Computed values

Compound; Symmetry; Case; Theory; WF [eV]
MgSc4C2S; P-6m2; (11-20) surface, 6.7 Å film; DFT-LDA; 3.1
V4AgTe8; F-43m; (001) surface, 16.3 Å film; DFT-LDA; 5.2